Simulation summary

Calculations on interstitial Rh (Rhᵢ) in hexagonal gallium(III) nitride (charge +2, spin 1/2, about Cs symmetry, nucleus: Ga with 4 N at 1.93 to 2.01 Å, 4.14 Å from the atom with the most spin, mean of 2 alike) with PBEsol on HSE06 geometries yield a quadrupole coupling eQVzz/h of ⁶⁹Ga of 25.6 MHz and a net spin on the atom (in its Voronoi cell) of 0.004 electrons.